perovskite TlCrO3 / a study of an altermagnet's splitting in HSE06 (with r2SCAN's k-mesh correction) / mean AM spin splitting at the HSE06 level 0.029 eV
monoclinic As1 Co1 Mn1 O5 (C2/c, no. 15) / a test of r2SCAN+U's magnetic order (no splitting calculated) / mean AM spin splitting at the HSE06 level 0.000 eV